Simulation summary

PET-OMAD-S (machine-learned potential) predicts that SrPtAl (space group P-62m, hexagonal) has a ΔEf of -0.75 eV atom⁻¹.
MACE-MPA-0 (machine-learned potential) gives AuZn4 (space group I4/mmm) a min. optical phonon freq. at Γ (imag. as negative) of 58.36 cm^-1.
DFT (PBEsol) predicts that YCsO2 (space group P63/mmc, hexagonal) (remark: without LO-TO splitting) has a highest phonon wavenumber at q = 0 (without LO–TO splitting) of 506 cm^-1.
DFT (PBEsol) predicts that MgHf2Zr (space group P4mm, tetragonal) has a density of states within about 0.2 eV of the Fermi energy of 0.890 states/eV per atom, an average Fermi velocity of 2.975 10⁵ m/s, a Voigt–Reuss–Hill shear modulus of 40.78 GPa, a polycrystalline Young's modulus (Hill) of 104.5 GPa, a C11 of 159.8 GPa and a C12 of 33.02 GPa.